Relaxed structures from a DFT study of Hf on In's site next to a vacancy of In in In2O3 (Ia-3); on the In site with 6 O at a mean 2.18 Å and the In site with 6 O at a mean 2.19 Å

They can include metastable forms, forms that only their symmetry keeps from distorting, and reference structures, such as a clean host or a free molecule. Many lattices were held, and may come from another functional. Learned potentials proposed many of the starting structures, and made any amorphous part.

A supercell with the defect (1 Hf, 62 In and 96 O atoms, charge -1, net moment 1 μB), relaxed in HSE06:
159
Lattice="0 -10.157 -10.157 0 -10.157 10.157 -10.157 0 10.157" pbc="T T T"
In -2.221 -10.03 -7.554
In -0.005 -7.617 -7.28
O -0.984 -11.567 -6.437
O -1.41 -8.808 -5.929
In -2.53 -12.346 -5.083
O -1.418 -13.894 -4.109
O -3.689 -8.812 -4.096
O -4.1 -11.582 -3.733
O -1.337 -11.131 -3.654
O -0.966 -6.492 -3.715
In -2.177 -15.244 -2.525
In -2.881 -10.156 -2.541
In -2.195 -5.088 -2.543
In -5.07 -12.682 -2.179
O -6.376 -11.025 -1.474
O -3.727 -14.258 -1.425
O -1.342 -9.178 -1.425
O -0.961 -13.789 -1.339
O -4.096 -8.722 -1.337
O -0.992 -3.654 -1.33
O -1.414 -16.525 -0.952
O -3.638 -11.492 -0.971
O -1.419 -6.41 -0.954
In -5.07 -15.236 -0.001
In -2.532 -13.046 -0.001
In 0 -10.157 -0.003
In -5.058 -10.142 0.011
In -2.534 -7.955 0.006
In -5.093 -5.092 0.001
In -0.002 -5.069 0.013
In -2.589 -2.933 -0.042
In -7.642 -12.342 0.056
O -3.669 -16.594 0.951
O -1.422 -11.5 0.967
O -6.489 -8.811 0.99
O -3.643 -6.41 0.978
O -1.597 -1.403 1.121
O -4.091 -13.828 1.347
O -5.974 -11.572 1.32
O -0.971 -8.743 1.339
O -4.124 -3.669 1.339
O -1.335 -14.267 1.428
O -3.723 -9.168 1.431
O -6.413 -6.053 1.423
O -1.349 -4.026 1.444
O -1.168 -18.746 1.492
O -8.694 -11.302 1.574
In 0 -12.703 2.188
In -5.078 -7.615 2.207
In -2.879 -15.266 2.524
In -7.28 -10.169 2.542
In -2.195 -10.162 2.537
In -2.883 -5.066 2.549
In -5.066 -12.701 2.879
In -0.007 -7.624 2.882
In -5.075 -2.531 2.88
O -1.343 -6.045 3.648
O -4.111 -16.675 3.731
O -1.35 -16.192 3.685
O -6.416 -14.279 3.653
O -0.972 -11.587 3.726
O -3.723 -11.132 3.659
O -8.813 -9.173 3.674
O -6.05 -8.739 3.739
O -4.107 -6.489 3.742
O -6.419 -4.109 3.659
O -3.733 -0.954 3.672
O -9.175 -13.844 3.765
O -3.654 -13.904 4.108
O -6.471 -11.516 4.121
O -1.43 -8.812 4.102
O -8.737 -6.415 4.107
O -3.661 -3.723 4.106
In -2.544 -17.42 5.099
In -5.079 -15.255 5.068
In -10.151 -15.249 5.095
In -7.605 -13.049 5.077
In -2.539 -12.362 5.08
In -10.14 -10.158 5.087
In -5.076 -10.156 5.078
In -0.014 -10.165 5.057
In -7.618 -7.957 5.079
In -2.534 -7.269 5.094
In -5.079 -5.072 5.091
In -7.619 -2.877 5.074
In -5.085 -0.009 5.08
O -6.502 -16.619 6.05
O -8.728 -11.506 6.045
O -3.676 -8.804 6.028
O -1.421 -13.902 6.057
O -6.503 -6.412 6.055
O -6.043 -13.839 6.419
O -4.1 -11.575 6.424
O -9.177 -8.732 6.436
O -0.951 -6.505 6.419
O -6.049 -3.641 6.429
O -6.461 -19.423 6.517
O -3.74 -16.213 6.501
O -8.804 -14.265 6.508
O -1.329 -11.158 6.487
O -6.428 -9.186 6.496
O -3.731 -6.041 6.506
O -8.811 -4.1 6.48
In -5.097 -17.794 7.279
In -10.154 -12.698 7.271
In -5.084 -7.615 7.278
In -7.278 -15.253 7.621
In -7.961 -10.152 7.617
In -2.868 -10.135 7.613
In -7.273 -5.044 7.632
In -5.085 -12.695 7.948
In -10.155 -17.821 7.989
In -10.149 -7.612 7.968
O -1.444 -9.032 8.592
O -8.919 -1.589 8.639
O -8.818 -16.201 8.74
O -3.756 -14.291 8.716
O -6.429 -11.141 8.726
O -8.817 -6.033 8.733
O -6.037 -16.653 8.81
O -9.184 -11.569 8.808
O -4.178 -8.752 8.815
O -6.064 -6.473 8.809
O -8.484 -18.926 8.936
O -6.5 -13.894 9.181
O -3.652 -11.516 9.179
O -8.739 -8.808 9.188
O -6.476 -3.692 9.207
In -7.618 -17.457 10.149
In -5.094 -10.162 10.147
In -2.495 -7.998 10.137
In -10.149 -15.242 10.157
In -7.622 -12.359 10.15
In -7.624 -7.265 10.156
O -8.729 -13.895 11.128
O -6.541 -8.82 11.126
O -8.731 -3.809 11.129
O -9.159 -16.664 11.495
O -6.059 -11.592 11.492
O -9.203 -6.519 11.499
O -8.819 -11.135 11.57
O -3.812 -9.218 11.58
O -6.426 -6.058 11.577
In -5.081 -7.632 12.332
In -10.077 -2.521 12.391
In -7.957 -15.241 12.693
In -7.278 -10.159 12.685
In -7.961 -5.102 12.702
O -8.825 -9.195 13.789
O -9.181 -13.808 13.889
O -6.06 -8.74 13.9
O -6.497 -11.506 14.25
O -8.738 -6.439 14.268
In -10.155 -15.235 15.232
In -7.633 -7.99 15.229
O -8.692 -11.436 16.18
O -9.178 -8.795 16.559
In -10.155 -12.708 17.439
Hf -7.984 -10.195 17.832
